Computed values

Zn2SnGeP4 [I-4] / r2SCANh / calculated E_g (direct): 2.11 eV / calculated band gap including spin-orbit coupling: 1.91 eV / density: 4.37 g cm⁻³ / energy above the convex hull of competing phases: 7 meV atom⁻¹